Computed values

Formula  Space group  Method  Result
Sr2Pt3In5  Cmc21  r²SCAN  states at the Fermi level per eV per atom of its element (Sr 4d) 0.43; states at the Fermi level per eV per atom of its element (Pt 5d) 0.27; states at the Fermi level per eV per atom of its element (In 5s) 0.073; states at the Fermi level per eV per atom of its element (In 5p) 0.51
Al2 O1 Si1  I-42d, no. 122  r²SCAN  mean Bader basin volume (Al) 6.5 Å³; mean Bader basin volume (Si) 33.1 Å³; mean Bader basin volume (O) 15.9 Å³